Simulation summary

A neutral Na vacancy in NaInP in C2/m (36-atom cell, from the pure elements) was studied in vdW-DF3-opt1 (remark: doubtful: it includes the strain energy of another functional's geometry), where its defect formation enthalpy ΔH_f equals 1.47 eV. Within HSE06+D3(BJ), a neutral H interstitial in YInSe3 in P3m1 (35-atom cell, from the pure elements) (remark: doubtful: it includes the strain energy of another functional's geometry) is found to have a defect formation enthalpy ΔH_f of 1.14 eV. A neutral Zr-site vacancy (site 2 of 3) in trigonal zirconium tantalum carbide ZrTaC2 in P3m1 (36 atoms per supercell, pure elements as reference) was studied in PET-MAD-S 1.6 (machine-learned potential), where its defect formation enthalpy ΔH_f equals 7.66 eV. Within AM05, a neutral Al-site vacancy (site 2 of 3) in monoclinic CoPtNi3Al3 intermetallic in Pm (24 atoms per supercell, pure elements as reference) (remark: doubtful: it includes the strain energy of another functional's geometry) is found to have a defect formation enthalpy ΔH_f of 3.29 eV. Within SevenNet-0 (machine-learned potential), a neutral S-site vacancy (site 8 of 8) in monoclinic ordered Mg0.375Cd0.125Zn0.5S in Cm (32 atoms per supercell, pure elements as reference) is found to have a defect formation enthalpy ΔH_f of 3.18 eV. A neutral O vacancy in AmO2 in Fm-3m (24-atom cell, Am-rich) was studied in PBEsol, where its defect formation enthalpy ΔH_f equals -1.83 eV. Within PBEsol, a neutral Ti vacancy (next to 6 N) in Ti3TaC2N2 in R-3m (32-atom cell, from the pure elements) is found to have a defect formation enthalpy ΔH_f of 4.28 eV. A neutral As-site vacancy in monoclinic cesium copper arsenide CsCuAs in C2/m (36 atoms per supercell, pure elements as reference) was studied in LDA (remark: doubtful: it includes the strain energy of another functional's geometry), where its defect formation enthalpy ΔH_f equals 1.56 eV. Within HSE06, a neutral Ge-site vacancy (next to 2 S and 4 Se) in monoclinic ordered Sn0.4Ge0.6S0.4Se0.6 in Cm (30 atoms per supercell, pure elements as reference) (remark: doubtful: it includes the strain energy of another functional's geometry) is found to have a defect formation enthalpy ΔH_f of -0.07 eV. A neutral Cu interstitial in monoclinic barium carbonate (40 atoms per supercell, pure elements as reference) was studied in r2SCAN+rVV10, where its defect formation enthalpy ΔH_f equals 4.46 eV. Within r2SCAN, a neutral Al-on-Zr antisite in trigonal Zr3Ir2RhAl3 intermetallic in P31m (27 atoms per supercell, pure elements as reference) is found to have a defect formation enthalpy ΔH_f of 1.09 eV. A neutral Co vacancy in Nb2Co3Cu in R-3m (24-atom cell, from the pure elements) was studied in r2SCAN+rVV10 (remark: doubtful: it includes the strain energy of another functional's geometry), where its defect formation enthalpy ΔH_f equals 0.36 eV. Within PBEsol, a neutral Te-site vacancy (site 4 of 6) in orthorhombic magnesium cadmium zinc telluride MgCd2Zn3Te6 in Pmm2 (24 atoms per supercell, pure elements as reference) is found to have a defect formation enthalpy ΔH_f of 2.87 eV. A neutral As-site vacancy (site 1 of 4) in monoclinic beryllium arsenide BeAs2 in P2_1/c (As-rich limit, 48-atom supercell) was studied in PET-OMat-S (machine-learned potential), where its defect formation enthalpy ΔH_f equals 2.69 eV. Within MACE-MPA-0 (machine-learned potential), a neutral O self-interstitial in trigonal barium rhodium bismuth oxide Ba3Rh2BiO9 in P-3m1 (30 atoms per supercell, pure elements as reference) is found to have a defect formation enthalpy ΔH_f of 0.10 eV. Within MS-B86bl, a neutral Ni-on-Nb antisite in cubic NbNi5 intermetallic in F-43m (Nb-rich limit, 24-atom supercell) (remark: doubtful: it includes the strain energy of another functional's geometry) is found to have a defect formation enthalpy ΔH_f of 3.42 eV.